DFT results

Formula  System  Theory  Remark  Adsorption energy relative to that on the clean surface (positive = destabilized) [eV]
RhCl(PF₃)₂ on O/Rh(211) at an O precoverage of 7.9 atoms/nm²  lateral cell area: 1.78 nm²  r2SCAN+rVV10//rev-vdW-DF2  the same calculation in rev-vdW-DF2 missed its lab check on clean surfaces; the surface itself rearranges; the layer rearranges into a higher form than its reference, and a lower one may exist; it may split as it lands; a bond is so stretched that an adsorbate may be little more than its pieces; an adsorbed state may be short-lived; the slab's lower magnetic state isn't used  1.63